At the HSE06 level, GaAlB3N5 (R3m) shows a m_e* of 0.44 m_0.